Ir(CH2CHCH2)(CO)* dissociation into Ir(CH2CHCH2)* and CO* on Ir(100) | harmonic transition-state theory on RPBE//rev-vdW-DF2 | log10 k_fwd (s⁻¹) at 200 °C: 12.7 | log10 k_fwd (s⁻¹) at 300 °C: 12.9 | log10 k_fwd (s⁻¹) at 400 °C: 13.0 | log10 of the reverse rate coefficient in s⁻¹ per surface site at 300 °C, for unit coverages of the reacting species: 11.2
copper (Cu) [Fm-3m, no. 225], Bi impurity on the (111) surface, close-packed A step (square microfacet), unreconstructed vicinal (557) surface, terrace width 12.4 Å, one Bi per 7.6 Å of step length | PBEsol (remark: the same calculation in r2SCAN+rVV10 missed its lab check) | step-edge binding energy E_b (most favourable terrace site to most favourable step site, positive for attraction to the step): 0.47 eV | change in step energy per unit length on moving Bi from the terrace to the step: -63 meV/Å | dilute-limit Boltzmann estimate of log10(best step site occupancy/best terrace site occupancy) at 25 °C: 8.0 | dilute-limit Boltzmann estimate of log10(best step site occupancy/best terrace site occupancy) at 200 °C: 5.1 | dilute-limit Boltzmann estimate of log10(best step site occupancy/best terrace site occupancy) at 400 °C: 3.6
C-type yttrium oxide, Al_{Y}-O_{i} complex, charge -2, on the Y site with 6 O at 2.25 to 2.33 Å, atom: Y with 7 O at 2.22 to 2.52 Å, 2.2 Å from the defect | r2SCAN | ground-state partial charge on yttrium from Bader analysis: 2.21 e | shift in the QTAIM atomic charge of Y from its value in the defect-free crystal: 0.01 e
ordered Ga0.25Al0.75P [P-43m, no. 215], Ru_{i}, chemically ordered alloy | DD-RSH-CAM (remark: a lower state may be missing; this method missed its lab check on levels) | ZPL (h⁺ capture at q = 0): 1.28 eV | reorganization energy for hole capture by the q = 0 defect: 0.25 eV | mean phonon energy of the q → q + 1 hole-capture transition with q = 0: 38 meV | Huang–Rhys factor S (lower bound, hole capture, q = 0): 6.5 | crossing-point barrier for nonradiative multiphonon hole capture by the center in charge state 0: 1.10 eV | luminescence band maximum for radiative capture of a hole by the defect with charge 0: 1.04 eV
diamond cubic silicon [Fd-3m, no. 227], Pt_{Si}-S_{Si} complex, charge +1, spin 1/2, about C1 symmetry, nucleus: Pt with 3 Si at 2.33 to 2.35 Å and 1 S at 2.45 Å, part of the defect and with the most spin | DD-PBE0 on HSE06 geometries (remark: transition-metal guests' couplings missed their lab check; the orbital term is left out, and may be large) | axial component (A_∥ − A_iso)/2 of the ¹⁹⁵Pt hyperfine tensor: 262 MHz
the aqueous cleavage of the Si-N bond of SiF2-NH in the ring SiF2NH(SiH2NH) (a cluster model of silicon nitride) by H3PO4, 3 further explicit waters, etchant at 1 mol/L, an alternative to the lowest path found, associative path | LC-ωPBE-D3(BJ)/SMD//B3LYP-D4 (remark: this method missed its lab check; ωB97M-V's Si-N barriers are far below those from measured etch rates) | overall free-energy barrier ΔG‡ (25 °C, largest climb from the reactants or any earlier minimum): 36.4 kJ/mol
non-crystalline In-Ga oxide of metal composition In:Ga = 3:1, O atom (neighbours Ga at 1.90 Å (which has 5 O), In at 2.12 Å (5 O), In at 2.18 Å (6 O)), quenched structure 8, no defects, broadening of 1 eV, energy axis shifted so the ZnO peak matches experiment | LAK with a full core hole on r2SCAN geometries (remark: not checked against measurements; a learned potential made the glass) | O K-edge σ_abs at peak 1 of 4: 1.15 Mb | O K-edge XAS intensity at the top of peak 2 of 4 (as a cross section): 0.74 Mb | O K-edge XAS peak height (absolute cross section, 3rd of 4 peaks): 0.71 Mb | O K-edge absorption cross section at the 4th of 4 peaks: 0.38 Mb
Y- and Nb-codoped o-HfO2 (Pca2₁), Y at 6.25% and Nb at 6.25% of the cation sublattice, epitaxially strained to the (001) plane of the polar phase at -2% biaxial strain, in its own lowest-energy orientation, single Hf28Y2Nb2O64 SQS | LDA (remark: not checked against measurements) | shortest edge length of the pseudo-cubic unit cell: 4.889 Å | intermediate pseudo-cubic cell parameter: 5.085 Å | largest of the three pseudocubic cell lengths: 5.207 Å